DFT results

* Mo2P3 [No. 187]: r2SCAN centre of the filled Mo d states -3.61 eV